Calculated properties

| Crystal | System | Functional | Remark | Result |
|---|---|---|---|---|
| reaction Ru(C6H6)(chd)* + O* → Ru(C6H6)* + cyclo[CH(O)CH2CH2CHCHCH]* on Ru(0001) precovered with 7.5 O per nm² | 1.59 nm² cell, chd: 1,3-cyclohexadiene | harmonic transition-state theory on RPBE//rev-vdW-DF2 | only an estimate, as no saddle converged; may be too fast, as any rise to the separated fragments isn't counted | log10 k_fwd (s⁻¹ per site, unit coverages) at 200 °C -42.9; log10 k_fwd (s⁻¹ per site, unit coverages) at 300 °C -33.3; log10 k_fwd (s⁻¹ per site, unit coverages) at 400 °C -26.5 |
| dissociation step *MoO(CH3)F3 → *MoOF3 + *CH3 on the (110) facet of Mo | - | harmonic transition-state theory on rev-vdW-DF2 | this method missed its lab check on barriers | log₁₀ of the forward rate constant kf (s⁻¹) at 200 °C 10.7; log₁₀ of the forward rate constant kf (s⁻¹) at 300 °C 11.2; log₁₀ of the forward rate constant kf (s⁻¹) at 400 °C 11.5; log10(k_rev/s⁻¹) at 300 °C, per site at unit coverages 4.3 |